NaLiTiF6 (sodium lithium titanium fluoride) (P312)
functional: G0W0+BSE
binding energy of the lowest Q = 0 exciton: 3.609 eV
energy of the lowest optically active exciton: 7.093 eV
real part of the complex refractive index at 589 nm with excitonic effects: 1.507

CsCdTlF4 (cesium cadmium thallium fluoride) (I4mm)
functional: G0W0+BSE
binding energy of the lowest Q = 0 exciton: 0.985 eV
energy of the lowest optically active exciton: 5.703 eV
real part of the complex refractive index at 589 nm with excitonic effects: 1.749